First-principles data

Within HSE06, Ge on Si's site next to Hf on Si's site in alpha-quartz SiO2 [P3221] (charge -1, spin 1/2, about C1 symmetry, nucleus: Si with 4 O at 1.59 to 1.64 Å, 3.08 Å from the atom with the most spin) (remark: a lower, rearranged state exists) is found to have a net spin on the atom (in its Voronoi cell) of 0.008 electrons, a net s spin on the atom (in its PAW sphere) of 0.002 electrons, a net p spin on the atom (in its PAW sphere) of 0.004 electrons and a net d spin on the atom (in its PAW sphere) of 0.003 electrons.